Computed values

r²SCAN predicts that orthorhombic NbWMo (space group Fmm2) has a D(E_F) of 0.48 per eV per atom. r²SCAN gives tetragonal Zr2FeIr3Si4 (space group P-4m2) a maximum sphere-projected spin moment of 1.85 μ_B.